Computed values

r²SCAN predicts that Cu4AuZn (space group P2_1/m) has a unscreened plasma energy of free electrons of 7.76 eV, a least unscreened plasma energy over polarisations of 6.94 eV, a plasmonic quality −ε1/ε2 at 633 nm of 1.8, a sunlight absorbed by an opaque piece of 21 %, a daylight through a 10 nm film of 35 % and a width of hyperbolic range of 0.00 eV.

r²SCAN predicts that Ba2Zn2In (space group C2/m) has a unscreened plasma energy of free electrons of 2.31 eV, a least unscreened plasma energy over polarisations of 2.16 eV, a lowest plasmon of 9.48 eV, a sunlight absorbed by an opaque piece of 44 %, a daylight through a 10 nm film of 28 % and a width of hyperbolic range of 0.00 eV.

r²SCAN predicts that Mo3Cr3Si2 (space group R32) has a unscreened plasma energy of free electrons of 4.63 eV, a least unscreened plasma energy over polarisations of 4.55 eV, a lowest plasmon of 22.20 eV, a sunlight absorbed by an opaque piece of 38 %, a daylight through a 10 nm film of 12 % and a width of hyperbolic range of 0.00 eV.

r²SCAN gives Pd2In3 (space group P-3m1) a unscreened plasma energy of free electrons of 5.81 eV, a least unscreened plasma energy over polarisations of 4.90 eV, a lowest plasmon of 12.09 eV, a plasmonic quality −ε1/ε2 at 633 nm of 0.16, a sunlight absorbed by an opaque piece of 39 % and a daylight through a 10 nm film of 23 %.

r²SCAN predicts that CsCl-type YbCd has a unscreened plasma energy of free electrons of 4.60 eV, a lowest plasmon of 6.75 eV, a plasmonic quality −ε1/ε2 at 633 nm of 0.45, a sunlight absorbed by an opaque piece of 34 %, a daylight through a 10 nm film of 40 % and a mean interband ε2 from 800 to 2500 nm of 40.

r²SCAN predicts that V2CuAl (space group P21/m) has a unscreened plasma energy of free electrons of 4.33 eV, a least unscreened plasma energy over polarisations of 3.01 eV, a lowest plasmon of 16.86 eV, a sunlight absorbed by an opaque piece of 40 %, a daylight through a 10 nm film of 17 % and a width of hyperbolic range of 0.00 eV.

r²SCAN predicts that Mg3Ag4Ga2 (space group C2/m) has a unscreened plasma energy of free electrons of 6.60 eV, a least unscreened plasma energy over polarisations of 6.09 eV, a lowest plasmon of 10.49 eV, a plasmonic quality −ε1/ε2 at 633 nm of 0.76, a sunlight absorbed by an opaque piece of 23 % and a daylight through a 10 nm film of 19 %.

r²SCAN predicts that Sc3Hg4Cd (space group R-3m) has a unscreened plasma energy of free electrons of 3.41 eV, a least unscreened plasma energy over polarisations of 3.09 eV, a lowest plasmon of 11.93 eV, a plasmonic quality −ε1/ε2 at 633 nm of 0.10, a sunlight absorbed by an opaque piece of 41 % and a daylight through a 10 nm film of 25 %.

r²SCAN predicts that YRuIrSi2 (space group I-4m2) has a unscreened plasma energy of free electrons of 4.97 eV, a least unscreened plasma energy over polarisations of 4.28 eV, a lowest plasmon of 18.61 eV, a sunlight absorbed by an opaque piece of 47 %, a daylight through a 10 nm film of 30 % and a width of hyperbolic range of 0.00 eV.

r²SCAN predicts that ScAuAl (space group P-62c) has a unscreened plasma energy of free electrons of 2.95 eV, a least unscreened plasma energy over polarisations of 2.01 eV, a lowest plasmon of 12.70 eV, a plasmonic quality −ε1/ε2 at 633 nm of 0.01, a sunlight absorbed by an opaque piece of 42 % and a daylight through a 10 nm film of 22 %.

r²SCAN predicts that Mg5Ag (space group R32) has a unscreened plasma energy of free electrons of 6.27 eV, a least unscreened plasma energy over polarisations of 6.07 eV, a lowest plasmon of 10.76 eV, a plasmonic quality −ε1/ε2 at 633 nm of 2.1, a sunlight absorbed by an opaque piece of 17 % and a daylight through a 10 nm film of 18 %.

r²SCAN gives MgZrIr4Zn2 (space group P4/mmm) a unscreened plasma energy of free electrons of 5.72 eV, a lowest plasmon of 15.49 eV, a sunlight absorbed by an opaque piece of 43 %, a daylight through a 10 nm film of 19 %, a width of hyperbolic range of 0.00 eV and a mean interband ε2 from 800 to 2500 nm of 21.

r²SCAN predicts that Ta4CN (space group C2/m) has a unscreened plasma energy of free electrons of 5.58 eV, a least unscreened plasma energy over polarisations of 5.26 eV, a lowest plasmon of 22.44 eV, a sunlight absorbed by an opaque piece of 43 %, a daylight through a 10 nm film of 24 % and a width of hyperbolic range of 0.00 eV.

r²SCAN predicts that Y3PdGa3Ge2 (space group P-62m) has a unscreened plasma energy of free electrons of 3.44 eV, a lowest plasmon of 14.73 eV, a sunlight absorbed by an opaque piece of 46 %, a daylight through a 10 nm film of 20 %, a width of hyperbolic range of 0.00 eV and a mean interband ε2 from 800 to 2500 nm of 24.

r²SCAN gives YRh6Si4 (space group P-6m2) a unscreened plasma energy of free electrons of 3.41 eV, a least unscreened plasma energy over polarisations of 3.28 eV, a lowest plasmon of 8.71 eV, a sunlight absorbed by an opaque piece of 46 %, a daylight through a 10 nm film of 23 % and a width of hyperbolic range of 0.00 eV.

r²SCAN predicts that SrAu2Ge (space group Cmcm) has a unscreened plasma energy of free electrons of 3.56 eV, a least unscreened plasma energy over polarisations of 2.67 eV, a lowest plasmon of 12.41 eV, a sunlight absorbed by an opaque piece of 45 %, a daylight through a 10 nm film of 24 % and a width of hyperbolic range of 0.00 eV.

r²SCAN predicts that Y5ZrP6 (space group C2/m) has a unscreened plasma energy of free electrons of 3.38 eV, a least unscreened plasma energy over polarisations of 3.26 eV, a lowest plasmon of 0.92 eV, a width of clear window above plasmon of 0.09 eV, a sunlight absorbed by an opaque piece of 62 % and a daylight through a 10 nm film of 37 %.

r²SCAN predicts that Sc3N2S (space group P-3m1) has a unscreened plasma energy of free electrons of 3.82 eV, a least unscreened plasma energy over polarisations of 1.75 eV, a lowest plasmon of 14.29 eV, an interband onset of 0.73 eV, a plasmonic quality −ε1/ε2 at 633 nm of 0.07 and a sunlight absorbed by an opaque piece of 59 %.

r²SCAN gives Mg3Ir5B2 (space group P4/mbm) a unscreened plasma energy of free electrons of 5.42 eV, a least unscreened plasma energy over polarisations of 3.84 eV, a lowest plasmon of 21.53 eV, a plasmonic quality −ε1/ε2 at 633 nm of 0.22, a sunlight absorbed by an opaque piece of 39 % and a daylight through a 10 nm film of 39 %.

r²SCAN predicts that Rh3IrGe4 (space group Pm) has a unscreened plasma energy of free electrons of 4.25 eV, a least unscreened plasma energy over polarisations of 2.55 eV, a lowest plasmon of 20.57 eV, a sunlight absorbed by an opaque piece of 51 %, a daylight through a 10 nm film of 23 % and a width of hyperbolic range of 0.27 eV.

r²SCAN predicts that Ni6CuAl5 (space group Immm) has a unscreened plasma energy of free electrons of 6.11 eV, a least unscreened plasma energy over polarisations of 5.71 eV, a lowest plasmon of 17.95 eV, a plasmonic quality −ε1/ε2 at 633 nm of 0.29, a sunlight absorbed by an opaque piece of 37 % and a daylight through a 10 nm film of 43 %.

r²SCAN gives Zr2RhCu (space group P2_1/m) a unscreened plasma energy of free electrons of 3.03 eV, a least unscreened plasma energy over polarisations of 2.86 eV, a lowest plasmon of 14.48 eV, a plasmonic quality −ε1/ε2 at 633 nm of 0.09, a sunlight absorbed by an opaque piece of 42 % and a daylight through a 10 nm film of 25 %.

r²SCAN predicts that La2Pt4GaSb3 (space group P-4m2) has a unscreened plasma energy of free electrons of 4.27 eV, a least unscreened plasma energy over polarisations of 3.49 eV, a lowest plasmon of 12.97 eV, a sunlight absorbed by an opaque piece of 47 %, a daylight through a 10 nm film of 30 % and a width of hyperbolic range of 0.00 eV.

r²SCAN gives Ca3Pd9AuB2 (space group P-3m1) a unscreened plasma energy of free electrons of 3.57 eV, a least unscreened plasma energy over polarisations of 3.05 eV, a plasmonic quality −ε1/ε2 at 633 nm of 0.17, a sunlight absorbed by an opaque piece of 42 %, a daylight through a 10 nm film of 24 % and a width of hyperbolic range of 0.00 eV.

r²SCAN+U predicts that Sr3AlV2O9 (space group P-3m1) has a unscreened plasma energy of free electrons of 1.75 eV, a least unscreened plasma energy over polarisations of 1.20 eV, a lowest plasmon of 1.02 eV, a width of clear window above plasmon of 1.25 eV, a sunlight absorbed by an opaque piece of 78 % and a daylight through a 10 nm film of 81 %.

r²SCAN gives MgInGa4 (space group F-43m) a unscreened plasma energy of free electrons of 9.48 eV, a lowest plasmon of 12.87 eV, a plasmonic quality −ε1/ε2 at 633 nm of 2.5, a sunlight absorbed by an opaque piece of 9 %, a daylight through a 10 nm film of 10 % and a mean interband ε2 from 800 to 2500 nm of 105.

r²SCAN predicts that Ti4AgSi4 (space group C2/m) has a unscreened plasma energy of free electrons of 2.66 eV, a least unscreened plasma energy over polarisations of 2.47 eV, a lowest plasmon of 17.80 eV, a sunlight absorbed by an opaque piece of 46 %, a daylight through a 10 nm film of 27 % and a width of hyperbolic range of 0.00 eV.

r²SCAN predicts that CaZn2Ga3 (space group Immm) has a unscreened plasma energy of free electrons of 5.41 eV, a least unscreened plasma energy over polarisations of 3.94 eV, a lowest plasmon of 13.21 eV, a plasmonic quality −ε1/ε2 at 633 nm of 0.57, a sunlight absorbed by an opaque piece of 27 % and a daylight through a 10 nm film of 15 %.

r²SCAN predicts that Ta10Ge7 (space group P-31m) has a unscreened plasma energy of free electrons of 2.98 eV, a least unscreened plasma energy over polarisations of 2.93 eV, a lowest plasmon of 20.66 eV, a plasmonic quality −ε1/ε2 at 633 nm of 0.05, a sunlight absorbed by an opaque piece of 42 % and a daylight through a 10 nm film of 23 %.

r²SCAN gives NbGaAl (space group Cmcm) a unscreened plasma energy of free electrons of 4.27 eV, a least unscreened plasma energy over polarisations of 3.26 eV, a lowest plasmon of 17.71 eV, a sunlight absorbed by an opaque piece of 49 %, a daylight through a 10 nm film of 27 % and a width of hyperbolic range of 0.00 eV.

r²SCAN gives LaCo2B2 (space group I4/mmm) a unscreened plasma energy of free electrons of 3.83 eV, a least unscreened plasma energy over polarisations of 3.58 eV, a lowest plasmon of 13.95 eV, a sunlight absorbed by an opaque piece of 49 %, a daylight through a 10 nm film of 30 % and a width of hyperbolic range of 0.00 eV.

r²SCAN gives La2Cu3Ga4Al (space group P-4m2) a unscreened plasma energy of free electrons of 4.75 eV, a least unscreened plasma energy over polarisations of 3.75 eV, a lowest plasmon of 13.55 eV, a plasmonic quality −ε1/ε2 at 633 nm of 0.09, a sunlight absorbed by an opaque piece of 41 % and a daylight through a 10 nm film of 27 %.